We ran r2SCAN+rVV10 on HgC₄N₂H₄Cl₂ (Imma, No. 74) and found that its average Bader volume of Hg is 19.2 Å^3, its average Bader volume of C is 10.4 Å^3, its average Bader volume of N is 12.1 Å^3, its average Bader volume of H is 5.5 Å^3 and its average Bader volume of Cl is 29.9 Å^3.